r2SCAN+rVV10 gives RbAgZrTe2S (P21/m) a conduction-band effective mass of 0.63 mₑ.